Within a mean-field microkinetic model on r2SCAN+rVV10//rev-vdW-DF2 (worse than guessing on published processes), thermal ALD of Al3Ti on Al-terminated Al3Ti(110) from Ti(N(CH3)2)3Cp, then Al(CH3)2Cl, then H2 (doses: 10 Pa for 2 s then 100 Pa for 10 s then 100 Pa for 10 s, with 5 s purges) (remark: this model missed its lab check; the model has no sink for the precursor's carbon, so any that stays limits growth; saturation is unsure, as dense layers rebuild the surface; the cycles deposit an excess of the co-reactant's metal, with solid AlN favoured; the co-reactant alone keeps depositing its own metal) is found to have a net Al deposition per ALD cycle at 300 °C of 2.8 atoms/nm², a net Ti deposition per ALD cycle at 300 °C of 0.00 atoms/nm², a net Al deposition per ALD cycle at 400 °C of 450 atoms/nm² and a net Ti deposition per ALD cycle at 400 °C of 0.011 atoms/nm².

Within PBEsol on r2SCAN+rVV10 geometries, rutile TiO2 with 2 Ga for Ti and 1 O vacancy in 12 formula units (lowest arrangement found, stress-free, space group Pmm2, the ideal rutile cell's axes a ≤ b) (remark: not checked against measurements) is found to have an avg. Ti Born effective charge (BEC, aa component) of 5.68 e, a mean Born effective charge Z*bb of Ti of 5.68 e, a site-averaged BEC of Ti along c of 7.20 e, an avg. Ga Born effective charge (BEC, aa component) of 3.74 e, a mean Born effective charge Z*bb of Ga of 3.74 e and a site-averaged BEC of Ga along c of 3.38 e.

the gas-phase dissociative ionization e⁻ + IrCl(CO) → IrCl⁺ + CO + 2 e⁻ was studied in CCSD(T)//ωB97X-D3(BJ) (remark: not checked against measurements), where its 0 K thermochemical threshold energy equals 11.57 eV.

Within r2SCAN+rVV10, the reaction Si-CH3 + HCl → Si-Cl + CH4 of one molecule with one Si-CH3 bond in methylated silica glass (SiCOH) with three Si atoms for every two methyl groups (simulation cell Si₂₇C₁₈O₄₅H₅₄) (initial state with the molecule next to the bond, one site chosen for a low-lying TS, bond length 1.83 Å, attacked Si neighbors: 3 O + 1 C, leaving C neighbors: 3 H + 1 Si, angles to the bond: 111°, 111°, 111°) (remark: the glass is a bond-switching model) is found to have a distance between the attacked Si and the leaving C of 1.84 Å, a d(Si–Cl) between the attacked atom and the Cl from the molecule of 3.52 Å, a distance d(Cl–H) between the molecule's Cl and the H being transferred of 1.29 Å and a separation between the departing carbon and the hydrogen being transferred of 3.08 Å.

Within LAK on r2SCAN geometries, a Ga atom (neighbours O at 1.85, 1.87, 1.91 and 1.94 Å; nearest metal Ga at 2.66 Å; 2.3 Å from the defect) at an O vacancy holding one H (charge 0; as H on metal; the missing O was bonded to 2 Ga and 2 Zn; nearest metals Zn at 1.8 Å, Ga at 1.9 Å, Zn at 2.2 Å, Ga at 2.3 Å and Ga at 3.2 Å) in amorphous Ga-Zn mixed oxide with a molar Ga-to-Zn ratio of 5:1 (remark: not checked against measurements; a learned potential made the glass; the isotropic part lacks core polarization; this form is never the stable one in HSE06) is found to have a ⁶⁹Ga isotropic hyperfine coupling constant of 389 MHz, a principal value of A(⁶⁹Ga) with the smallest magnitude of 341 MHz, a gallium-69 principal hyperfine parameter A of intermediate magnitude of 346 MHz and a principal ⁶⁹Ga HFCC (largest in magnitude) of 480 MHz.

Within transition-state theory on r2SCAN+rVV10, a single Ir adatom at an Cu-substituted A-type step of Ir(111), with every second edge atom replaced by Cu (remark: this method missed its lab check on barriers; the added element's arrangement is assumed; the prefactor is assumed, and may be tenfold off) is found to have a per-path rate constant for interlayer exchange down the step at 25 °C of 9.8e+06 s⁻¹, a per-path rate constant for interlayer exchange down the step at 100 °C of 1.2e+08 s⁻¹, a per-path rate constant for interlayer exchange down the step at 250 °C of 2.2e+09 s⁻¹ and a per-path rate constant for interlayer exchange down the step at 400 °C of 1.1e+10 s⁻¹.

Within r2SCAN-D4//ωB97X-D3(BJ), the gas-phase dissociative electron attachment e⁻ + In(allyl) → In⁻ + allyl (remark: not checked against measurements; a structure keeps a stray imaginary mode; an atom's spin-orbit lowering may be too small) is found to have a 0 K thermochemical threshold energy of 1.36 eV.

The reaction C2H3O2* + H2 → AcOH + H* at a full inhibitor layer of acetic acid (bound by AcOH + OH* → C2H3O2* + H2O; 4.1 per nm²) on a-TiO₂ with an OH site density of 4.1 sites/nm² (surface cell area 1.46 nm², p = 10 Pa) was studied in transition-state theory on optB88-vdW//r2SCAN+rVV10 (remark: r2SCAN+rVV10 missed its lab check on layers' densities and losses; a higher saddle may lie on the way; one patch of a glass that a learned potential made), where its Arrhenius activation energy for reaction from the adsorbed state (250 °C) equals 1.69 eV, its log10 of the rate constant from the adsorbed state in s⁻¹ at 250 °C equals -4.8, its log10 of the reverse rate constant in s⁻¹ at 250 °C equals 10.7 and its base-10 logarithm of the reactive sticking coefficient, 250 °C equals -20.9.

The B_Si-N_O complex in α-quartz SiO₂ (space group P3₂21, no. 154) (charge +1, C1 symmetry, local vibrational mode: the 3rd highest of 3, shared by the defect's N and B, in a phonon gap) was studied in r²SCAN (remark: its lab check passed, but had no case like this), where its harmonic wavenumber equals 994 1/cm, its ω_harm (defect B: ¹¹B → ¹⁰B) equals 1008 1/cm and its harmonic vibrational frequency with the defect's ¹⁴N replaced by ¹⁵N equals 981 1/cm.

Within r²SCAN, normal O site near the interface of an amorphous HfO₂ film on amorphous InGaZnO₄ (0.8 Å into the amorphous HfO2 from interface 1, total charge +1, reaction: O-H → H on another O, sought towards the channel's middle) (remark: one path at one site in one model; not checked against measurements) is found to have a barrier for the forward reaction of 0.19 eV.

Within B2GP-PLYP-D3(BJ)//ωB97X-D3(BJ), the reaction TaCl₄(g) + e⁻ → TaCl₃(g) + Cl⁻(g) (remark: not checked against measurements; a ground state's spin is unsure) is found to have a 0 K thermochemical threshold energy of 0.88 eV.

Within PBEsol on HSE06 geometries, Oᵢ in polar orthorhombic HfO₂ (space group Pca2₁, no. 29) (charge -1, spin 1/2, about C1 symmetry, nucleus: O with 3 Hf at 2.01 to 2.22 Å, 3.93 Å from the atom with the most spin) (remark: this charge is never the stable one; the electron may be partly the host's own) is found to have a ¹⁷O hyperfine coupling (Axx + Ayy + Azz)/3 of -1.54 MHz, an anisotropic ¹⁷O hyperfine coupling constant b (A∥ = a + 2b) of -4.95 MHz, an eQV_zz/h at the ¹⁷O nucleus of 1.69 MHz and a Voronoi atomic spin population ρ of 0.029 electrons.